{"formula": "Al₂Cu", "sg": "I4/mcm", "case": "freestanding (110) thin film (t = 3.96 nm), 37-layer slab, Al-terminated on both sides, outermost Al–Al interlayer spacing 1.35 Å before relaxation, transport along [001] at 300 K, projected onto atomic spheres", "xc": "DFT (r2SCAN)", "proportion of the total ballistic conductance G_bal in atomic plane 19 from the top (a plane of copper) [%]": 6.0}
{"formula": "NiSi₂", "sg": "Fm-3m", "case": "freestanding (111) thin film (t = 4.04 nm), 39-atomic-layer slab, Si-terminated on both sides, unrelaxed spacing of 0.78 Å to the subsurface Ni layer, T = 300 K, transport along [10-1], projected onto atomic spheres", "xc": "DFT (r2SCAN)", "proportion of the total ballistic conductance G_bal in atomic plane 7 from the top (a plane of silicon) [%]": 1.3, "proportion of the total ballistic conductance G_bal in atomic plane 8 from the top (a plane of nickel) [%]": 5.2, "proportion of the total ballistic conductance G_bal in atomic plane 9 from the top (a plane of silicon) [%]": 1.5, "proportion of the total ballistic conductance G_bal in atomic plane 10 from the top (a plane of silicon) [%]": 1.4, "proportion of the total ballistic conductance G_bal in atomic plane 11 from the top (a plane of nickel) [%]": 4.9, "proportion of the total ballistic conductance G_bal in atomic plane 12 from the top (a plane of silicon) [%]": 1.4}
{"formula": "ScAl₃", "sg": "Pm-3m", "case": "freestanding (100) thin film (t = 3.06 nm), conduction along [010] at 300 K, decomposed by atomic-sphere projection, 15 layers of atoms, each face ending in aluminum", "xc": "DFT (r2SCAN)", "proportion of the total ballistic conductance G_bal in atomic plane 7 from the top (a plane of aluminum) [%]": 3.1, "layer-resolved ballistic conductance fraction (layer 8 from the top, mixed Al–Sc plane) [%]": 11.2}
{"formula": "Pt", "sg": "Fm-3m", "case": "free-standing 0.98 nm diameter [110] nanowire, 14 atoms per repeat, 300 K, current along the wire, by projection on atomic spheres", "xc": "DFT-PBEsol", "ballistic conductance projected onto the under-coordinated atoms, normalised to the total [%]": 67.0}
{"formula": "IrSi", "sg": "Pnma", "case": "free-standing 0.62 nm diameter [100] nanowire, 12 atoms per repeat, as Ir6Si6, 300 K, current along the wire, by projection on atomic spheres", "xc": "DFT (r2SCAN)", "remark": "magnetic here, unlike the bulk, perhaps spuriously; functionals differ widely on its moments", "ballistic conductance projected onto the under-coordinated atoms, normalised to the total [%]": 99.0}
{"formula": "NiSi", "sg": "Pnma", "case": "freestanding (010) thin film (t = 0.67 nm), 4 layers of atoms, upper face decorated with ordered oxygen adatoms (3.5 nm⁻²), J ∥ [100], T = 300 K, decomposed by projected weight in spheres around the atoms", "xc": "DFT (r2SCAN)", "ballistic conductance fraction on the O adatoms [%]": 1.7, "layer-resolved ballistic conductance fraction (layer 1 from the top, mixed Ni–Si plane) [%]": 23.4, "layer-resolved ballistic conductance fraction (layer 2 from the top, mixed Ni–Si plane) [%]": 20.8, "layer-resolved ballistic conductance fraction (layer 3 from the top, mixed Ni–Si plane) [%]": 24.0, "layer-resolved ballistic conductance fraction (layer 4 from the top, mixed Ni–Si plane) [%]": 30.1}
{"formula": "AlPt", "sg": "P2₁3", "case": "freestanding (110) thin film (t = 1.03 nm), 18 atomic layers thick, Al termination on both sides, each cut 0.65 Å above the adjacent Al/Pt plane, at 300 K, current ∥ [001], atomic-sphere projection", "xc": "DFT (r2SCAN)", "proportion of the total ballistic conductance G_bal in atomic plane 1 from the top (a plane of aluminum) [%]": 2.3, "layer-resolved ballistic conductance fraction (layer 2 from the top, mixed Al–Pt plane) [%]": 10.2, "proportion of the total ballistic conductance G_bal in atomic plane 3 from the top (a plane of platinum) [%]": 8.8, "proportion of the total ballistic conductance G_bal in atomic plane 4 from the top (a plane of platinum) [%]": 6.4, "layer-resolved ballistic conductance fraction (layer 5 from the top, mixed Al–Pt plane) [%]": 8.0, "proportion of the total ballistic conductance G_bal in atomic plane 6 from the top (a plane of aluminum) [%]": 1.1}
{"formula": "Al", "sg": "Fm-3m", "case": "free-standing 1.79 nm thick (100) film, 9 atomic layers, 300 K, current along [011], by projection on atomic spheres", "xc": "DFT (r2SCAN)", "relative contribution of atomic layer 1 from the top to the ballistic conductance [%]": 12.5, "relative contribution of atomic layer 2 from the top to the ballistic conductance [%]": 10.4, "relative contribution of atomic layer 3 from the top to the ballistic conductance [%]": 11.0, "relative contribution of atomic layer 4 from the top to the ballistic conductance [%]": 10.8, "relative contribution of atomic layer 5 from the top to the ballistic conductance [%]": 10.8}
{"formula": "TaAs", "sg": "I41md", "case": "free-standing 1.76 nm thick (001) film, 12 atomic layers, unlike faces with the top one Ta-terminated, 300 K, current along the less conductive in-plane <100> axis, by projection on atomic spheres", "xc": "DFT (r2SCAN)", "remark": "magnetic here, unlike the bulk, perhaps spuriously", "proportion of the total ballistic conductance G_bal in atomic plane 7 from the top (a plane of tantalum) [%]": 10.0, "proportion of the total ballistic conductance G_bal in atomic plane 8 from the top (a plane of arsenic) [%]": 1.6, "proportion of the total ballistic conductance G_bal in atomic plane 9 from the top (a plane of tantalum) [%]": 8.3, "proportion of the total ballistic conductance G_bal in atomic plane 10 from the top (a plane of arsenic) [%]": 2.3, "proportion of the total ballistic conductance G_bal in atomic plane 11 from the top (a plane of tantalum) [%]": 9.6, "proportion of the total ballistic conductance G_bal in atomic plane 12 from the top (a plane of arsenic) [%]": 11.8}
{"formula": "Cu", "sg": "Fm-3m", "case": "freestanding (110) thin film (t = 0.76 nm), 6 layers of atoms, upper face decorated with ordered hydrogen adatoms (5.5 nm⁻²), J ∥ [1-10], T = 300 K, decomposed by projected weight in spheres around the atoms", "xc": "DFT (r2SCAN)", "relative contribution of atomic layer 6 from the top to the ballistic conductance [%]": 16.1}
{"formula": "CoSi₂", "sg": "Fm-3m", "case": "freestanding (110) thin film (t = 1.88 nm), 10 monolayers, 300 K, transport along [1-10], projected onto atomic spheres", "xc": "DFT (r2SCAN)", "layer-resolved ballistic conductance fraction (layer 1 from the top, mixed Co–Si plane) [%]": 13.0, "layer-resolved ballistic conductance fraction (layer 2 from the top, mixed Co–Si plane) [%]": 8.7, "layer-resolved ballistic conductance fraction (layer 3 from the top, mixed Co–Si plane) [%]": 8.9, "layer-resolved ballistic conductance fraction (layer 4 from the top, mixed Co–Si plane) [%]": 9.7, "layer-resolved ballistic conductance fraction (layer 5 from the top, mixed Co–Si plane) [%]": 9.7}
{"formula": "Mo", "sg": "Im-3m", "case": "freestanding 0.75-nm-diameter nanowire oriented along the [100] direction, 9 atoms per unit cell, T = 300 K, transport along the wire axis, projected onto atomic spheres", "xc": "DFT (r2SCAN)", "remark": "magnetic here, unlike the bulk, perhaps spuriously; functionals differ widely on its moments; another spin state competes", "ballistic conductance projected onto the under-coordinated atoms, normalised to the total [%]": 91.0}
{"formula": "MoSi2", "sg": "I4/mmm", "case": "free-standing 1.81 nm thick (110) film, 8 atomic layers, with 5.6 N atoms/nm² adsorbed in an ordered layer on the top face, 300 K, current along [1-1-1], by projection on atomic spheres", "xc": "DFT (r2SCAN)", "layer-resolved ballistic conductance fraction (layer 6 from the top, mixed Mo–Si plane) [%]": 7.0, "layer-resolved ballistic conductance fraction (layer 7 from the top, mixed Mo–Si plane) [%]": 8.8, "layer-resolved ballistic conductance fraction (layer 8 from the top, mixed Mo–Si plane) [%]": 40.4}
{"formula": "AlNi", "sg": "Pm-3m", "case": "freestanding (111) thin film (t = 0.74 nm), 9 atomic planes, Al termination on each side, ordered Cl adsorption on the top surface at 7.1 atoms nm⁻², [10-1] transport at 300 K, from projections onto atom-centered spheres", "xc": "DFT (r2SCAN)", "proportion of the total ballistic conductance G_bal in atomic plane 6 from the top (a plane of nickel) [%]": 25.5, "proportion of the total ballistic conductance G_bal in atomic plane 7 from the top (a plane of aluminum) [%]": 2.6, "proportion of the total ballistic conductance G_bal in atomic plane 8 from the top (a plane of nickel) [%]": 18.8, "proportion of the total ballistic conductance G_bal in atomic plane 9 from the top (a plane of aluminum) [%]": 3.8}
{"formula": "AlCo", "sg": "Pm-3m", "case": "freestanding (110) thin film (t = 1.4 nm), 7 monolayers, 300 K, transport along [001], projected onto atomic spheres", "xc": "DFT-PBEsol", "layer-resolved ballistic conductance fraction (layer 1 from the top, mixed Al–Co plane) [%]": 24.6, "layer-resolved ballistic conductance fraction (layer 2 from the top, mixed Al–Co plane) [%]": 12.6, "layer-resolved ballistic conductance fraction (layer 3 from the top, mixed Al–Co plane) [%]": 9.0, "layer-resolved ballistic conductance fraction (layer 4 from the top, mixed Al–Co plane) [%]": 7.6}
{"formula": "Os", "sg": "P63/mmc", "case": "free-standing 1.53 nm diameter [2-1-10] nanowire, 36 atoms per repeat, 300 K, current along the wire, by projection on atomic spheres", "xc": "DFT (r2SCAN)", "ballistic conductance projected onto the under-coordinated atoms, normalised to the total [%]": 61.0}
{"formula": "TiN", "sg": "Fm-3m", "case": "freestanding (100) thin film (t = 0.85 nm), 4 monolayers, 300 K, transport along [011], projected onto atomic spheres", "xc": "DFT (r2SCAN)", "layer-resolved ballistic conductance fraction (layer 1 from the top, mixed Ti–N plane) [%]": 24.5, "layer-resolved ballistic conductance fraction (layer 2 from the top, mixed Ti–N plane) [%]": 25.5}
{"formula": "CoSi", "sg": "P2₁3", "case": "freestanding (100) thin film (t = 2.41 nm), projected on atom-centered spheres, at 300 K, transport along the better-conducting in-plane <100> axis, 44 atomic layers thick, two Co/Si surfaces each cut 0.87 Å above the adjacent Co/Si layer", "xc": "DFT (r2SCAN)", "remark": "magnetic here, unlike the bulk, perhaps spuriously; functionals differ widely on its moments", "proportion of the total ballistic conductance G_bal in atomic plane 43 from the top (a plane of silicon) [%]": 1.6, "proportion of the total ballistic conductance G_bal in atomic plane 44 from the top (a plane of cobalt) [%]": 8.2}
{"formula": "MoP", "sg": "P-6m2", "case": "freestanding (0001) thin film (t = 1.75 nm), 11 atomic planes, Mo termination on each side, ordered N adsorption on the top surface at 5.5 atoms nm⁻², [11-20] transport at 300 K, from projections onto atom-centered spheres", "xc": "DFT (r2SCAN)", "proportion of the total ballistic conductance G_bal in atomic plane 6 from the top (a plane of phosphorus) [%]": 0.8, "proportion of the total ballistic conductance G_bal in atomic plane 7 from the top (a plane of molybdenum) [%]": 14.0, "proportion of the total ballistic conductance G_bal in atomic plane 8 from the top (a plane of phosphorus) [%]": 0.9, "proportion of the total ballistic conductance G_bal in atomic plane 9 from the top (a plane of molybdenum) [%]": 19.0, "proportion of the total ballistic conductance G_bal in atomic plane 10 from the top (a plane of phosphorus) [%]": 0.7, "proportion of the total ballistic conductance G_bal in atomic plane 11 from the top (a plane of molybdenum) [%]": 18.8}
{"formula": "Ru", "sg": "P6₃/mmc", "case": "freestanding (0001) thin film (t = 1.07 nm), 5 layers of atoms, upper face decorated with ordered hydrogen adatoms (7.9 nm⁻²), J ∥ [11-20], T = 300 K, decomposed by projected weight in spheres around the atoms", "xc": "DFT (r2SCAN)", "ballistic conductance fraction on the H adatoms [%]": 0.1, "relative contribution of atomic layer 1 from the top to the ballistic conductance [%]": 24.3, "relative contribution of atomic layer 2 from the top to the ballistic conductance [%]": 15.8, "relative contribution of atomic layer 3 from the top to the ballistic conductance [%]": 16.6, "relative contribution of atomic layer 4 from the top to the ballistic conductance [%]": 18.0, "relative contribution of atomic layer 5 from the top to the ballistic conductance [%]": 25.3}
{"formula": "Ir", "sg": "Fm-3m", "case": "free-standing 1.16 nm thick (100) film, 6 atomic layers, with 6.7 Cl atoms/nm² adsorbed in an ordered layer on the top face, 300 K, current along [011], by projection on atomic spheres", "xc": "DFT (r2SCAN)", "ballistic conductance fraction on the Cl adatoms [%]": 1.3, "relative contribution of atomic layer 1 from the top to the ballistic conductance [%]": 17.7, "relative contribution of atomic layer 2 from the top to the ballistic conductance [%]": 14.4, "relative contribution of atomic layer 3 from the top to the ballistic conductance [%]": 14.8, "relative contribution of atomic layer 4 from the top to the ballistic conductance [%]": 16.0, "relative contribution of atomic layer 5 from the top to the ballistic conductance [%]": 16.8}
{"formula": "W", "sg": "Im-3m", "case": "freestanding 0.86-nm-diameter nanowire oriented along the [111] direction, 10 atoms per unit cell, T = 300 K, transport along the wire axis, projected onto atomic spheres", "xc": "DFT (r2SCAN)", "ballistic conductance projected onto the under-coordinated atoms, normalised to the total [%]": 93.0}
{"formula": "Ta", "sg": "Im-3m", "case": "freestanding (100) thin film (t = 2.98 nm), 18 monolayers, 300 K, transport along [001], projected onto atomic spheres", "xc": "DFT (r2SCAN)", "relative contribution of atomic layer 7 from the top to the ballistic conductance [%]": 6.5, "relative contribution of atomic layer 8 from the top to the ballistic conductance [%]": 6.3, "relative contribution of atomic layer 9 from the top to the ballistic conductance [%]": 6.3}
{"formula": "AlRu", "sg": "Pm-3m", "case": "freestanding (110) thin film (t = 1.9 nm), 9 layers of atoms, upper face decorated with ordered fluorine adatoms (7.9 nm⁻²), J ∥ [001], T = 300 K, decomposed by projected weight in spheres around the atoms", "xc": "DFT (r2SCAN)", "layer-resolved ballistic conductance fraction (layer 6 from the top, mixed Al–Ru plane) [%]": 11.1, "layer-resolved ballistic conductance fraction (layer 7 from the top, mixed Al–Ru plane) [%]": 10.0, "layer-resolved ballistic conductance fraction (layer 8 from the top, mixed Al–Ru plane) [%]": 10.9, "layer-resolved ballistic conductance fraction (layer 9 from the top, mixed Al–Ru plane) [%]": 13.1}